DFT results

Formula; Case; Method; Remark; r_min(Ni–Si) measured from the solute [angstrom]; r_min(Ni–Ti) measured from the solute [angstrom]; r_min(Ni–Mo) measured from the solute [angstrom]; Ni solute charge from Bader analysis [e]; Hirshfeld magnetic moment on the Ni solute atom [μ_B]; Site volume of the Ni solute from Voronoi tessellation [Å^3]
Ni substituting for Mo at the tetragonal MoSi2(110)/Ti-terminated TiN(111) coincidence interface; most energetically favourable site, 1 impurity atom per 0.71 nm², cell matching 4:9, misorientation 0.1°, strain on TiN 0.9%/0.6%; r2SCAN; an idealized interface, with no sites tried inside the TiN; 2.28; 2.61; 2.93; -0.68; 0.00; 12.6